SnSi4Ge5 (space group Imm2), neutral Sn-on-Ge antisite (site 2 of 5), 30-atom cell, from the pure elements by DFT (LDA) (remark: doubtful: it includes the strain energy of another functional's geometry) => defect formation energy 0.1 eV
Cu2CoPbSe4 (space group Fmm2) by DFT (r2SCAN) => net moment 0.3 μB/atom